Calculated properties

| crystal | space group | system | theory | result |
|---|---|---|---|---|
| Li3B2Cl9 | P-1 | - | r²SCAN+rVV10 | enthalpy of formation -1.55 eV/atom |
| calcium rhodium silicide CaRh$_3$Si$_2$ | Imma | no spin | DFT-r2SCAN | D$_{calc}$ 7.07 g/cc; atomization energy per atom 5.62 eV/atom; electronic density of states at the Fermi level N(E$_F$) 0.344 per eV per atom |
| erbium yttrium chloride ErYCl$_6$ | P$\bar{3}$ | - | DFT-r2SCAN | D$_{calc}$ 3.99 g/cc; decomposition energy (negative if stable) 35 meV atom⁻¹ |
| 1T-MnO$_2$ | P$\bar{3}$m1 | - | r²SCAN+rVV10 | magnetization M 1.00 μB/atom |